DFT results

C4H5N2O3P (P21/c), at 3 GPa
functional: M05-2X
computed direct gap Eg,dir: 6.812 eV

Ba3ScO (Pm-3m, No. 221)
functional: MACE-MPA-0 (machine-learned potential)
remark: without LO-TO splitting
highest phonon wavenumber at q = 0 (without LO–TO splitting): 131 cm⁻¹

La2Mo2C3 (C2/m, No. 12), +3% biaxial (100) strain at constant perpendicular cell length
functional: r2SCAN
strain energy Es: 22.93 meV/atom
half-trace of the in-plane stress tensor (compression negative): 6.939 GPa

YMnNiP2 (I-4m2, No. 119)
functional: HSE06
remark: doubtful: it includes the strain energy of another functional's geometry
E_form: -0.70 eV/atom

Ba2PbTe3 (P-3m1, No. 164), biaxial ε∥ = +1%, (0001) plane
functional: HSE06
out-of-plane strain normal to (0001): -1.035 %

LaCrO3 (lanthanum orthochromite) (Imma, No. 74)
functional: PBEsol
minimum optical phonon frequency ω_min at the Γ point (imaginary modes negative): 75.57 cm⁻¹

FeAlGe (P42/mmc, No. 131)
functional: r2SCAN
V/N: 14.4 A^3/atom

In3AlSb4 (P2/m), +3.6% shear strain between [100] and [010]
functional: PET-MAD-S 1.6 (machine-learned potential)
strain energy Es: 2.833 meV/atom
τ: 0.950 GPa

Ni5AgP (P4/mmm, No. 123)
functional: r2SCAN
crystal density: 8.634 g/cm3
average nearest-neighbour interatomic distance: 2.313 Å
lattice parameter a: 3.617 Å
c: 6.354 Å
average distance from the Ni site to its first coordination shell: 2.446 Å

Ti8Pt (I4/mmm)
functional: r2SCAN
crystal density: 6.430 g/cm3
average nearest-neighbour interatomic distance: 2.755 Å
lattice parameter a: 9.815 Å
c: 3.099 Å
mean bond length between the Ti site and its 14 nearest neighbours: 2.971 Å

Ti3NbC2N2 (R3m, No. 160), under uniaxial strain of -1.5% in the [11-20] direction
functional: PBEsol
V/N: 9.8 A^3/atom

ZnAl4Sb4S (R3m, No. 160), in the ZnAl4As4S lattice
functional: HSE06
average nearest-neighbour interatomic distance: 2.402 Å
mean bond length between the Sb site and its 4 nearest neighbours: 2.477 Å